At the DD-PBE0 on HSE06 geometries level, a nearest-neighbor Sn_Ga–V_Ga pair in indium gallium zinc oxide (InGaZnO4) (space group P2/m, no. 10) (row-ordered Ga/Zn, q = -1, S = 1/2, approximately C1 symmetry) (remark: this charge is never the stable one) shows a spin population summed over all Ga atoms of -0.01 electrons, a spin population summed over all In atoms of 0.00 electrons, a spin population summed over all O atoms of 0.99 electrons, a spin population summed over all Sn atoms of 0.00 electrons and a spin population summed over all Zn atoms of 0.02 electrons. At the rev-vdW-DF2//r²SCAN+rVV10 level, BCl3/a-SiO2 (dried surface, strained exposed Si, 1.4 free OH nm⁻²) (intact molecule, surface coverage 0.69 nm^-2) (remark: the same calculation in r2SCAN+rVV10 missed its lab check; one small patch, and a learned potential made the glass; the surface is metastable, as it has a lower form; at best metastable, as a reacted form is lower in r2SCAN+rVV10) shows a ΔE_ads (negative means binding) of -0.41 eV. At the r²SCAN+rVV10//rev-vdW-DF2 level, SiH2OH on tetragonal WSi2(112) with Si termination (remark: the same calculation in rev-vdW-DF2 missed its lab check; some starts fell apart, so it may be short-lived) shows an E_form (ref. H2O(g), SiH4(g), H2(g)) of -1.91 eV. According to r²SCAN, InP (space group F-43m) (in tension along [111], other stresses relaxed) has a minimum acoustic wave modulus ρv_min² (15% strain in tension) of 13.8 GPa.